Simulation summary

## MnP₂O₆ (manganese(II) metaphosphate) (C2/c)
r2SCAN+U results
modulus of elasticity in shear: 38.8 GPa
modulus of elasticity: 99.7 GPa
ν: 0.28
ρ: 3.24 g cm⁻³
K: 75.4 GPa
A^U: 0.98
measured: MnP2O6 (amorphous): density 2.92 g/cm³ (melt-quenched glass)